MACE-MPA-0+D3(BJ) (machine-learned potential) gives an ultrathin sheet of GaAl2Te3 (C2/m) (2-layer stack) a cleaving energy of 0.27 J m-2.
r2SCAN gives PtAg4Cu3 (Pmmm) a density of states within about 0.4 eV of the Fermi energy of 0.260 states/eV per atom.